DFT results

- Sr₂SeTe in P4/mmm: r2SCAN lowest ω_opt(Γ) (< 0 if imaginary) 56.73 cm-1, κl,avg (300 K) 5.429 W m-1 K-1, phonon thermal conductivity κph in the plane normal to c at 300 K 5.689 W m-1 K-1, c-axis component of the lattice thermal conductivity tensor at 300 K 4.910 W m-1 K-1, directionally averaged lattice thermal conductivity at 300 K without isotope scattering 5.555 W m-1 K-1
- SnGe₃S₄ in Pm: r2SCAN+rVV10 lowest ω_opt(Γ) (< 0 if imaginary) 44.91 cm-1